When the band of the Ge-Cl stretch of Cl bonded to Ge (mixed with the motion of the slab's own bonds; 8 modes per cell) on (2×1)-reconstructed Ge(100) surface with each dimer atom capped by a single Cl (slab model with a cell area of 1.3 nm²) is calculated with GGA-PBEsol, the harmonic band position averaged over modes with intensities as weights is 407 1/cm.
We ran r²SCAN+rVV10 on a gain peak (mostly the antisymmetric C-H stretch of CH3 bonded to N) in the infrared difference spectrum (after less before, reacting groups only, field normal to the surface, 20 cm-1 line width) of the step Si-H* + Hf(NEtMe)4 → Si-Hf(NEtMe)3* + HNEtMe on Si(111) slab with a single H atom adsorbed on every top-layer atom (slab model with a cell area of 1.2 nm²) (remark: the product may have lower forms) and found that its harmonic frequency is 3000 1/cm.
When the band of the antisymmetric N-C stretch of CH3 bonded to N (mixed with the rock of CH3 bonded to N; the higher in wavenumber of 2 such; one mode per cell) at the reacting site after the step O-H* + HfCp(NMe2)3 → O-Hf(C5H5)(NMe2)2* + HNMe2 on α-cristobalite SiO2(101) with 4.9 single silanols per nm² (1.6 nm² cell) is calculated with rev-vdW-DF2 (remark: such values missed their lab check in r2SCAN+rVV10; the product may have lower forms), the harmonic frequency is 1149 1/cm.
When the band of the less bonded N-H stretch of hydrogen-bonded NH2 bonded to Mo and Si (one mode per cell) at the reacting site after the step Mo(CO)6 → Mo(CO)5* + CO on β-Si₃N₄(0001) with NH₂ and NH coverages of 6.0 and 6.0 nm⁻² (slab model with a cell area of 1.5 nm²) is calculated with r²SCAN+rVV10 (remark: such values missed their lab check in r2SCAN+rVV10; the product may have lower forms), the harmonic frequency is 3442 1/cm and the ν̃_harm with H replaced by ²H is 2519 1/cm.
When a substitutional Cd impurity at the Ga site complexed with a H interstitial in 3C-gallium phosphide (charge 0, C3v symmetry, local vibrational mode: the 2nd highest of 4, a bend or wag of H across its bond to P, 2-fold degenerate) is calculated with RPBE at r²SCAN's lattice, the harmonic vibrational frequency (64-site supercell, single k-point) is 451 1/cm.
When the band of the Si-H stretch of SiH bonded to two Ge and Si (one mode per cell) at the reacting site after the step SiH2Cl2(g) → SiHCl2* + H* (at the two atoms of one dimer (bare Si and bare Si)) on clean Si0.25Ge0.75(001)-2×1 (slab model with a cell area of 2.5 nm²) is calculated with GGA-PBEsol (remark: the product may have lower forms), the harmonic frequency is 2088 1/cm.
We ran ωB97X-D3(BJ) on gaseous BHF⁺ (singlet, cation of: fluorohydridoboron) and found that its harmonic vibrational wavenumber (mode 1 of 4, in increasing order) is 736 1/cm, its harmonic vibrational wavenumber (mode 2 of 4, in increasing order) is 744 1/cm, its harmonic vibrational wavenumber (mode 3 of 4, in increasing order) is 1641 1/cm and its harmonic vibrational wavenumber (mode 4 of 4, in increasing order) is 2853 1/cm.
We ran r²SCAN on a substitutional N impurity at the O site complexed with a substitutional Si impurity at the In site in bixbyite indium oxide (charge 0, C1 symmetry, local vibrational mode: the 2nd highest of 7 found about its light atoms, mainly a stretch of O-Si) (remark: its lab check passed, but had no case like this; the structure may be metastable in r2SCAN) and found that its harmonic vibrational frequency is 738 1/cm and its harmonic LVM frequency ω with ³⁰Si instead of ²⁸Si as the defect Si atom is 732 1/cm.
When a substitutional C impurity at the Al site complexed with a substitutional Y impurity at the Al site in alpha-alumina (charge +1, C1 symmetry, local vibrational mode: the 3rd highest of 3, mostly of atoms other than the defect's C) is calculated with PBEsol at r²SCAN's lattice (remark: its lab check passed, but had no case like this), the harmonic vibrational frequency is 1043 1/cm.
When gaseous CClI (name: chloroiodomethylene) is calculated with ωB97X-D3(BJ), the harmonic vibrational wavenumber (mode 1 of 3, in increasing order) is 235 1/cm, the harmonic vibrational wavenumber (mode 2 of 3, in increasing order) is 582 1/cm and the harmonic vibrational wavenumber (mode 3 of 3, in increasing order) is 813 1/cm.
When the band of the antisymmetric N-H stretch of NH2 bonded to N and Ru (one mode per cell) at the reacting site after the step N2H4 → NHNH2* + H* (N2H4 dissociates at a bond to H) on pristine Ru(0001) (slab model with a cell area of 1.0 nm²) is calculated with GGA-PBEsol (remark: such values missed their lab check in r2SCAN+rVV10; the product may have lower forms), the harmonic frequency is 3356 1/cm.
When a substitutional Si impurity at the Ga site complexed with a Ga vacancy defect in IGZO in P2/m (Ga and Zn ordered in rows, charge -2, C1 symmetry, local vibrational mode: the highest of 4, mainly a stretch of O-Si) is calculated with r²SCAN (remark: its lab check passed, but had no case like this), the harmonic vibrational frequency is 976 1/cm, the harmonic LVM frequency ω with ³⁰Si instead of ²⁸Si as the defect Si atom is 963 1/cm and the harmonic vibrational frequency with ¹⁸O substituted for ¹⁶O at an O site 1.61 Å from the defect Si atom is 949 1/cm.
We ran GGA-PBEsol on a substitutional O impurity at the Se site in 2H-tungsten diselenide in P6₃/mmc (2H polytype, at the measured lattice, charge 0, C3v symmetry, local vibrational mode: the 2nd highest of 3, 2-fold degenerate) and found that its harmonic vibrational frequency is 484 1/cm.
When Al on Hf's site next to interstitial H in HfO2 in Pca21 (charge -2, C1 symmetry, local vibrational mode: the 3rd highest of 3) is calculated with PBEsol at r²SCAN's lattice, the harmonic vibrational frequency (96-site supercell, single k-point) is 1066 1/cm.
We ran HSE06 at r²SCAN's lattice on a substitutional B impurity at the Si site complexed with a native C interstitial in 4H-silicon carbide in P6₃mc (4H polytype, charge +1, Cs symmetry, local vibrational mode: the 2nd highest of 5) and found that its harmonic vibrational frequency is 1151 1/cm.
We ran rev-vdW-DF2 on the band of the symmetric C-H stretch of CH3 bonded to Si (3 modes per cell) at the reacting site after the step O-H* + SiMe3(NMe2) → O-SiMe3* + HNMe2 on OH-terminated wurtzite ZnO(0001) (5.6 bridging OH nm⁻²) (slab model with a cell area of 1.1 nm²) (remark: such values missed their lab check in r2SCAN+rVV10; the slab has an unscreened polarization field; the product may have lower forms) and found that its harmonic band position averaged over modes with intensities as weights is 2916 1/cm.
We ran ωB97X-D3(BJ) on gaseous As(O)H2⁻ (singlet, anion of: dihydridooxoarsenic) and found that its harmonic vibrational wavenumber (mode 1 of 6, in increasing order) is 781 1/cm, its harmonic vibrational wavenumber (mode 2 of 6, in increasing order) is 814 1/cm, its harmonic vibrational wavenumber (mode 3 of 6, in increasing order) is 849 1/cm, its harmonic vibrational wavenumber (mode 4 of 6, in increasing order) is 991 1/cm, its harmonic vibrational wavenumber (mode 5 of 6, in increasing order) is 1862 1/cm and its harmonic vibrational wavenumber (mode 6 of 6, in increasing order) is 1884 1/cm.
We ran RPBE at r²SCAN's lattice on a substitutional B impurity at the Mg site complexed with a substitutional Ti impurity at the Mg site in magnesium oxide in Fm3̄m (charge +2, C1 but nearly Cs symmetry, local vibrational mode: the 2nd highest of 4) (remark: its lab check passed, but had no case like this) and found that its harmonic vibrational frequency is 1122 1/cm.
We ran RPBE at r²SCAN's lattice on a substitutional Li impurity at the Ga site complexed with a H interstitial in wurtzite gallium nitride in P6₃mc (charge -1, C3v symmetry, local vibrational mode: the 2nd highest of 6, a bend or wag of H across its bond to N, 2-fold degenerate) and found that its harmonic vibrational frequency is 806 1/cm.
We ran r²SCAN on a substitutional Si impurity at the Ga site complexed with a H interstitial in CuAu-type In₀.₅Ga₀.₅As (In and Ga in alternate (001) planes (the real alloy is mostly random), charge 0, Cs symmetry, local vibrational mode: the 2nd highest of 5, a bend or wag of H across its bond to Si) and found that its harmonic vibrational frequency is 897 1/cm, its harmonic vibrational frequency (64-site supercell, single k-point) is 916 1/cm and its harmonic LVM frequency ω after D-for-H substitution at the defect is 637 1/cm.
We ran rev-vdW-DF2 on the band of the bend of OH bonded to three Y (the lower in wavenumber of 2 such; 6 modes per cell) on hydroxylated cubic bixbyite Y₂O₃(111) at a bridging OH coverage of 3.1 per nm² (slab model with a cell area of 1.9 nm²) (remark: such values missed their lab check in r2SCAN+rVV10) and found that its harmonic band position averaged over modes with intensities as weights is 497 1/cm.
We ran ωB97X-D3(BJ) on gaseous CHI2 (name: diiodomethyl radical) and found that its harmonic vibrational wavenumber (mode 1 of 6, in increasing order) is 105 1/cm, its harmonic vibrational wavenumber (mode 2 of 6, in increasing order) is 134 1/cm, its harmonic vibrational wavenumber (mode 3 of 6, in increasing order) is 538 1/cm, its harmonic vibrational wavenumber (mode 4 of 6, in increasing order) is 769 1/cm, its harmonic vibrational wavenumber (mode 5 of 6, in increasing order) is 1145 1/cm and its harmonic vibrational wavenumber (mode 6 of 6, in increasing order) is 3263 1/cm.
We ran ωB97X-D3(BJ) on gaseous NiOBr⁺ (triplet, rearranged, cation of: bromooxonickel) and found that its harmonic vibrational wavenumber (mode 1 of 3, in increasing order) is 86 1/cm, its harmonic vibrational wavenumber (mode 2 of 3, in increasing order) is 392 1/cm and its harmonic vibrational wavenumber (mode 3 of 3, in increasing order) is 660 1/cm.
When a substitutional O impurity at the S site complexed with a H interstitial in 2H-molybdenum disulfide in P6₃/mmc (2H polytype, at the measured lattice, charge +1, C3v symmetry, local vibrational mode: the 3rd highest of 3) is calculated with r²SCAN, the harmonic vibrational frequency is 514 1/cm, the harmonic LVM frequency ω after D-for-H substitution at the defect is 504 1/cm and the ¹⁸O-labelled mode wavenumber in the harmonic approximation (label replacing the ¹⁶O of the defect) is 495 1/cm.